According to PBE, a Pt2GeSi(100) slab (space group Pmma, #51) (t_film = 9.9 Å) has a density of states within about 0.2 eV of the Fermi level of 0.185 states/eV per atom.